Calculated properties

Q: What does PBEsol on HSE06 geometries give for Ir on Si's site in alpha-quartz SiO2 [P3221] (charge -2, spin 1/2, about C1 symmetry, nucleus: O with 1 Si at 1.58 Å and 1 Ir at 2.05 Å, part of the defect, 2.05 Å from the atom with the most spin) (remark: the sign means little, as η is near 1)?
A: The oxygen-17 quadrupole coupling constant (QCC) is -3.88 MHz.

Q: What does PBEsol with a finer k-mesh on r2SCAN+rVV10 geometries give for an MFM capacitor at V = 0 (film: Pca21 Hf<sub>0.5</sub>Zr<sub>0.5</sub>O<sub>2</sub> (001), both electrodes: TaC (111) with Ta termination) (8 cation planes thick, ordered alloy, rock-salt TaC strained to fit the film, abrupt single-domain model, polarization counted from cubic fluorite, polarized from bottom to top, with one O moved from the film's outermost layer into the electrode at the bottom interface, one per 79 Å², neutral cell) (remark: the same calculation in r2SCAN+rVV10 missed its lab check)?
A: The energy to transfer that O atom into the electrode is 7.00 eV.

Task: estimate the r2SCAN molecular dynamics result for the recoil ejection of SiF from the surface of Si(110), with one H on each top Si atom, then modified (H replaced by F: 7.2 per nm²) (kick along the outward normal to the group SiF as a whole, which has 3 Si-Si bonds to the surface and whose Si lies 1.33 Å below the highest atom, 1.25 nm² cell at 0 K, one trajectory after a recoil of 8.874 eV).
Answer: upward displacement of the SiF after 8.79 fs 0.52 Å, upward displacement of the SiF after 17.79 fs 1.01 Å, upward displacement of the SiF after 29.79 fs 1.56 Å, upward displacement of the SiF after 41.79 fs 2.00 Å, upward displacement of the SiF after 59.79 fs 2.54 Å and upward displacement of the SiF after 82.29 fs 3.02 Å

Q: What does harmonic transition-state theory on r2SCAN+rVV10//rev-vdW-DF2 give for the reaction chd* → cyclo[CH<sub>2</sub>CHCHCHCHCH]* + H* on Ru(0001) precovered with 5.9 CH<sub>3</sub> per nm² (1.02 nm² cell, chd: 1,3-cyclohexadiene) (remark: the same calculation in rev-vdW-DF2 missed its lab check on clean surfaces' barriers; any barrier to entering the layer is left out; may be too fast, as any rise to the separated fragments isn't counted)?
A: The log10(s<sub>r</sub>) at 300 °C, with s<sub>r</sub> the reactive sticking coefficient without blocking by the layer is 0.0.

Q: What does r2SCAN ΔSCF give for an O atom (neighbours Ga at 1.82 Å (which has 4 O), In at 2.11 Å (5 O), In at 2.35 Å (5 O); 2.78 Å from the defect) at interstitial H (charge -1; as H on metal; nearest metals Ga at 1.6 Å, Ga at 2.1 Å, In at 3.1 Å, Ga at 3.3 Å and Ga at 3.4 Å) in amorphous mixed oxide of indium, gallium and zinc in the atomic proportions 1:4:1 (remark: not checked against measurements; a learned potential made the glass; usually not the lowest form at this charge; includes a lasting rearrangement of the glass; without the cell's charged background, about 0.2 eV higher per unit of positive charge)?
A: The oxygen 1s core-level binding energy minus its mean value in the film without defects is -0.53 eV.

Task: estimate the PBEsol ΔSCF on HSE06+D3(BJ) geometries result for an Al atom (bonded to 4 O at 1.87 to 1.94 Å and 1 Sn at 2.66 Å; 1.3 Å from the defect's centre; 0.6 Å into the amorphous Al2O3 from the interface) at a regular Sn-Al bond with added H (charge +1; 0.3 Å into the SnO from the interface) in a stack of Al<sub>2</sub>O<sub>3</sub> (amorphous) on (001) SnO (remark: atoms' shifts narrowly missed their lab check; one small model of the interface; the passivant doesn't stay bonded at the defect; the named bond stays whole, and another breaks; the frozen core made Al's shifts 12% off in test molecules).
Answer: Al 2p CLS vs. mean BE inside defect-free a-Al<sub>2</sub>O<sub>3</sub> 0.52 eV, Al 2p binding energy shift due to initial-state effects, relative to the line averaged over the interior of the amorphous Al<sub>2</sub>O<sub>3</sub> before the defect is introduced 1.46 eV and screening contribution to the Al 2p binding-energy shift with respect to the average inside the a-Al<sub>2</sub>O<sub>3</sub> without the defect -0.94 eV

Q: What does PBEsol ΔSCF on r2SCAN+rVV10 geometries give for an Al atom (in C4H10AlO2; bonded to 2 O, and to 3 O of the surface) of the adsorbed product of the step O-AlMe(OiPr)* + H2O2 → O-Al(OMe)(OiPr)* + H2O (earlier: AlMe2(OiPr) monomer binds at O-H and loses Me as CH4) on α-Al<sub>2</sub>O<sub>3</sub> (0001) (hydroxylated, bridging OH: 15.3 nm⁻²) (at a coverage of 0.73/nm²) (remark: its lab check passed, but had no case like this; its calibration, in a metal, may not carry over; the product may have lower forms)?
A: The BE(Al 2p3/2) relative to E<sub>vac</sub> of the surface prior to adsorption (single-line experimental calibration) is 77.46 eV.

Task: estimate the r2SCAN+rVV10 result for the ligand transfer F* + Zn(acac)2 → acac* + ZnF(acac), which hands acac to the added Al atom (originally bonded to 5 F) on α-AlF<sub>3</sub>(01-12) with one extra AlF<sub>3</sub> formula unit (1.92 nm² surface cell).
Answer: zero-point energy change upon adsorption prior to reaction 0 eV

Task: estimate the DD-PBE0 on HSE06 geometries result for Tc at the Ti position in rutile TiO<sub>2</sub> (charge +1, spin 1, about C2 symmetry, nucleus: Ti with 6 O at 1.91 to 2.07 Å, 3.63 Å from the atom with the most spin, mean of 2 alike) (remark: hardly checked against measurements for such a metal).
Answer: isotropic hyperfine parameter a for ⁴⁷Ti -1.79 MHz and axial component of the ⁴⁷Ti hyperfine tensor, (A∥ − a<sub>iso</sub>)/2 -0.30 MHz

Task: estimate the HISS result for Ge on Ga's site near the interface of Si3N4 on the polar faces of GaN (3.2 Å into the GaN from interface 1, the Ga face, (0001), of GaN against Si3N4) (remark: one site in one model; one charge is only metastable; the same calculation in HSE06 missed its lab check).
Answer: +1/0 trap level above the GaN valence band edge 4.17 eV

Task: estimate the DFT-PBEsol result for the Cl adatom on the (110) surface of NiAl [Pm-3m, #221] ((5 4 -1) vicinal slab (unreconstructed, steps ∥ [1-11], terrace width 10.5 Å), mid-terrace Cl, one Cl per 9.9 Å step length, bonds: 1×Ni (terrace), 2×Al (terrace)) (remark: not checked against measurements; on a coarse k-mesh; may be a saddle).
Answer: energy above the most favorable binding site at the terrace center 0.08 eV

Task: estimate the optB88-vdW//rev-vdW-DF2 result for SiH<sub>3</sub>Br on the Si/Ti-terminated C54 TiSi<sub>2</sub>(131) surface (a < b < c setting) (remark: the same calculation in rev-vdW-DF2 missed its lab check; some starts fell apart, so it may be short-lived).
Answer: adsorption energy, with more negative values meaning stronger binding -1.62 eV and formation energy relative to SiH<sub>4</sub>(g), HBr(g) and H<sub>2</sub>(g) -2.38 eV

Task: estimate the r2SCAN+rVV10//rev-vdW-DF2 result for atomic H adsorbed on Ni/Si-terminated NiSi(111) precovered with 1.9 (EtCp) per nm² (surface cell area 1.54 nm²) (remark: the same calculation in rev-vdW-DF2 missed its lab check on clean surfaces; the clean surface's cell may differ in width).
Answer: ΔΔE_ads vs. clean surface (positive = weaker binding) 0.02 eV

Q: What does PW6B95-D3(BJ)//ωB97X-D3(BJ) give for the gas-phase formation of WF<sub>3</sub>I<sub>3</sub> and HF from WF<sub>4</sub>I<sub>2</sub> and HI by protonolysis (remark: the same calculation in ωB97M-V missed its lab check on transition metals' reaction enthalpies)?
A: The heat of reaction ΔH at 298 K is 39.9 kJ/mol.

Task: estimate the r2SCAN-D4/SMD//B3LYP-D4 with 12 explicit outer waters result for C<sub>2</sub>H<sub>4</sub>NO<sub>2</sub>⁻ binding to [Pd(C<sub>2</sub>H<sub>4</sub>NO<sub>2</sub>)(H<sub>2</sub>O)<sub>2</sub>]⁺ in water to give [Pd(C<sub>2</sub>H<sub>4</sub>NO<sub>2</sub>)<sub>2</sub>] with release of 2 H<sub>2</sub>O (ligand, in any protonation state: glycinate) (remark: the same calculation in ωB97M-V/SMD missed its lab check; the method's mean absolute error on like measurements is 2.9 log units).
Answer: log10 of the stability constant at 25 °C 11.7

Task: estimate the PBEsol at r2SCAN's lattice result for the Si–vacancy complex (Si<sub>Al</sub>–V<sub>N</sub>) in AlN (charge -1, Cs symmetry, local vibrational mode: the highest of 2, mostly of atoms other than the defect's Si, in a phonon gap) (remark: its lab check passed, but had no case like this).
Answer: harmonic vibrational frequency 595 cm^-1

Task: estimate the ωB97M-V/C-PCM//B3LYP-D4 result for acidic Si–C hydrolysis (cluster: Si(OH)<sub>3</sub>-CH<sub>3</sub>, model for: low-k SiCOH, etchant: aq. H<sub>3</sub>O⁺) (dissociative mechanism, 2 additional explicit waters, etchant concentration 1 mol/L) (remark: this method missed its lab check; in ωB97M-V/SMD it lies below a neighboring minimum, so is no barrier from that side; probably too high, as the hydronium must stay beside the bond).
Answer: Gibbs free energy of the second transition state (H transfer) relative to the separated reactants at 25 °C 124.6 kJ/mol

Task: estimate the DFT-HSE06 result for wz-GaN:Mg,W with 12.5% Mg and 4.17% W as percentages of all cation sites (zero external stress, random alloy modelled by one Ga<sub>40</sub>Mg<sub>6</sub>W<sub>2</sub>N<sub>48</sub> SQS, no domain walls) (remark: the same calculation in r2SCAN+rVV10 missed its lab check).
Answer: piezoelectric modulus d<sub>33</sub> 3.7 pm/V, piezoelectric modulus d<sub>31</sub> -1.7 pm/V, piezoelectric modulus d<sub>15</sub> -2.7 pm/V and effective d33,f of a film clamped by its substrate, along c 2.76 pm/V

Q: What does B3LYP-D4/C-PCM give for TS2 (aqueous Sc–O cleavage by HF<sub>2</sub>⁻, Sc(OH)<sub>2</sub>(H<sub>2</sub>O)-OSc(OH)<sub>2</sub>(H<sub>2</sub>O) cluster model of Sc<sub>2</sub>O<sub>3</sub>) (3 further explicit waters, etchant at 1 mol/L, a path on which the metal first binds the new group; at this point: Sc-F forms)?
A: The magnitude of the imaginary frequency ν‡ is 115 cm^-1 and the Sc···F distance for the bond being formed is 2.759 Å.

Task: estimate the DFT-r2SCAN result for the B–vacancy complex (B<sub>N</sub>–V<sub>N</sub>) in h-BN (defect charge +1, lattice constants taken from experiment) (remark: leaves out electrons in basins with no nucleus).
Answer: atoms-in-molecules (AIM) charge of one nitrogen atom 3.6 Å from the defect's center -2.21 e, atoms-in-molecules (AIM) charge of one nitrogen atom 3.8 Å from the defect's center -2.19 e, atoms-in-molecules (AIM) charge of one boron atom 3.9 Å from the defect's center 2.23 e and atoms-in-molecules (AIM) charge of one boron atom 4.4 Å from the defect's center 2.22 e

Task: estimate the r2SCAN on HSE06 geometries result for Cl on O's site next to Ga on Zr's site in monoclinic ZrO2 [P21/c] (charge -1, spin 1/2, on the O site with 3 Zr at a mean 2.09 Å, about C1 symmetry, nucleus: Ga with 5 O at 1.90 to 2.11 Å and 1 Cl at 2.34 Å, part of the defect, 4.63 Å from the atom with the most spin) (remark: this charge is never the stable one; the isotropic part lacks core polarization; in a test radical the isotropic part was over 25% off the all-electron value).
Answer: A<sub>iso</sub>(⁶⁹Ga) 3.41 MHz and anisotropic part (A∥ − a<sub>iso</sub>)/2 of the ⁶⁹Ga hyperfine interaction -0.09 MHz

Q: What does HSE06 ΔSCF on r2SCAN geometries give for a hydroxyl's O at interstitial H (charge -1; with two electrons trapped on metals) in amorphous InGaZnO<sub>4</sub> quenched at 3 K/ps (remark: a learned potential made the glass; without the cell's charged background, about 0.2 eV higher per unit of positive charge; some sites may ionize in a larger cell; some sites aren't minima in HSE06; most sites include a lasting rearrangement of the glass; most sites are probably less stable than at charge +1)?
A: The site-averaged O 1s CLS (33 sites, site BE minus mean O BE in the defect-free film) is 1.05 eV, the ΔBE(O 1s) relative to the O mean in the defect-free film (min of 33 sites) is -0.07 eV, the O 1s binding energy minus its mean over O atoms in the defect-free film, highest of 33 sites is 2.19 eV, the site-averaged oxygen 1s core-electron binding energy shift (ΔCEBE) for the 4 sites bonded to 1 gallium and 1 zinc atoms, relative to the oxygen mean in the defect-free film is 1.23 eV and the site-averaged oxygen 1s core-electron binding energy shift (ΔCEBE) for the 4 sites bonded to 2 indium and 1 zinc atoms, relative to the oxygen mean in the defect-free film is 1.39 eV.

Q: What does HSE06 on r2SCAN geometries give for V_N at the perfect basal screw dislocation in GaN [P6<sub>3</sub>mc, #186] (Burgers vector 1/3⟨11-20⟩, line along ⟨11-20⟩, core structure: shuffle set, in the middle of a six-membered ring, one defect per 12.7 Å of line) (remark: the same calculation in r2SCAN missed its lab check in Si; the core shifts or is rebuilt, so it depends on the defects' spacing)?
A: The dislocation binding energy of the defect with charge +1, positive if attractive is 1.80 eV.

Q: What does r2SCAN ΔSCF on r2SCAN+rVV10 geometries give for a Ru atom (bonded to H and 6 C, and to 3 Rh of the surface) of intact adsorbed Ru(EtCp)2 on bare Rh(111) (coverage 1.01 per nm²) (remark: not checked against measurements; partly dissociated, with a bond stretched by over 18%; less sure for a transition metal in a compound)?
A: The core-level Ru 3d5/2 binding-energy shift (relative to Ru bonded to 10 C in gaseous Ru(EtCp)2, after adding the adsorbate-free surface's work function) is -0.68 eV, the initial-state part of the Ru 3d5/2 shift (relative to Ru bonded to 10 C in gaseous Ru(EtCp)2, after adding the adsorbate-free surface's work function) is 2.30 eV and the final-state (screening) part of the Ru 3d5/2 shift (relative to Ru bonded to 10 C in gaseous Ru(EtCp)2, after adding the adsorbate-free surface's work function) is -2.98 eV.

Q: What does ωB97M-V//ωB97X-D3(BJ) give for the gas-phase dissociation CoCp(PMe3) → CoCp + PMe3 (remark: not checked against measurements)?
A: The BDE(0 K) is 1.86 eV.

Q: What does HSE06 ΔSCF on r2SCAN geometries give for the Hf–vacancy complex (Hf<sub>Si</sub>–V<sub>N</sub>) in beta-Si<sub>3</sub>N<sub>4</sub> (charge +3, on the N site with 3 Si at 1.73 Å, atom: N with 2 Si at 1.72 to 1.73 Å and 1 Hf at 1.98 Å, 2.0 Å from the defect) (remark: such values missed their lab check)?
A: The N 1s binding energy shift with respect to the corresponding site in the pristine bulk is 0.82 eV and the N 1s core-level binding energy shift relative to the average over N sites in the perfect crystal is 0.92 eV.

Task: estimate the HISS result for V_O near the a-ZrO<sub>2</sub>/a-SiO<sub>2</sub> interface (2.0 Å into the amorphous ZrO<sub>2</sub> from interface 2, site bonded to 3 Zr, E<sub>F</sub> at the VBM of amorphous ZrO<sub>2</sub>, vs. O<sub>2</sub> molecules) (remark: one site in one model; not converged with the cell's size; not checked against measurements).
Answer: formation energy of the defect with charge q = +1 0.94 eV

Task: estimate the DFT-HSE06 result for a Si vacancy near the interface of nitrided SiO2 on the polar faces of 4H-SiC (3.2 Å into the 4H-SiC from interface 1, the Si face, (0001), of 4H-SiC against nitrided SiO2, at a site bonded to 4 C) (remark: one site in one model).
Answer: net spin polarization N↑ − N↓ in charge state -3 1 μ_B, nearest C–C spacing across the vacancy for q = -3 3.34 Å and largest atomic Hirshfeld spin population, on C, charge state -3 0.54 μ_B

Q: What does r2SCAN ΔSCF on r2SCAN+rVV10 geometries give for a Mo atom (in Cl2MoO2; bonded to 2 O and 2 Cl, and to Cl of the surface) of reacted MoO2Cl2 (turned into Cl3MoO2 (with Cl from the slab, on Si)) on Si<sub>0.5</sub>Ge<sub>0.5</sub>(100)-2×1 with 1 ML of Cl (one on every dimer atom) (at a coverage of 0.82/nm²) (remark: not checked against measurements; one random arrangement of the alloy; other products may be lower; less sure for a transition metal in a compound)?
A: The ΔE<sub>initial</sub>(Mo 3d5/2) relative to Mo bonded to 2 O and 2 Cl in MoO<sub>2</sub>Cl<sub>2</sub>(g) is 0.94 eV.

Q: What does LC-ωPBE-D3(BJ)/SMD//B3LYP-D4 with no outer waters and a literature proton hydration energy give for the acid dissociation [Co(C<sub>2</sub>H<sub>3</sub>N<sub>3</sub>)<sub>2</sub>(H<sub>2</sub>O)<sub>4</sub>]²⁺ ⇌ [Co(C<sub>2</sub>H<sub>2</sub>N<sub>3</sub>)(C<sub>2</sub>H<sub>3</sub>N<sub>3</sub>)(H<sub>2</sub>O)<sub>4</sub>]⁺ + H⁺ in water (ligand, in any protonation state: 1,2,4-triazole) (remark: the same calculation in ωB97M-V/SMD missed its lab check; the method's mean absolute error on like measurements is 4.1 log units)?
A: The acid dissociation exponent at 25 °C is 8.4.

Q: What does PBEsol on HSE06 geometries give for Sb on La's site in hexagonal La2O3 [P-3m1] (charge -1, spin 1/2, about Cs symmetry, nucleus: La with 7 O at 2.36 to 2.79 Å, 3.48 Å from the atom with the most spin, mean of 2 alike) (remark: this charge is never the stable one)?
A: The local spin population from Voronoi analysis is 0.046 electrons.

Q: What does DFT-PBEsol give for a random distribution of Nb on the W sublattice of W [Im-3m, #229] (concentration of 6.0 per 100 host sites)?
A: The r.m.s. atomic displacement √⟨u²⟩ relative to the lattice sites is 0.01 Å and the largest principal lattice strain in any cell vs. the perfect crystal at the same volume (±2 points) is 0.1 %.